Computed values

- Ag6P2TeS7 [Pm]: r2SCAN mean nearest-neighbor distance dNN(S) 2.062 Å, mean nearest-neighbor distance dNN(Te) 2.458 Å
- Eu2SeS3 [Imm2]: PBEsol mean nearest-neighbor distance dNN(S) 2.569 Å
- LiH3S2 [C2/m]: HSE06+D3 mean nearest-neighbor distance dNN(S) 1.354 Å
- Bi2Sb6Te9S3 [Pm]: PBEsol mean nearest-neighbor distance dNN(S) 2.588 Å, mean nearest-neighbor distance dNN(Te) 2.940 Å
- Rb2SrZn2Se3S [Cm]: r2SCAN mean nearest-neighbor distance dNN(S) 2.412 Å, mean nearest-neighbor distance dNN(Se) 2.444 Å
- SrBi2HfS5O [P1]: r2SCAN mean nearest-neighbor distance dNN(S) 2.557 Å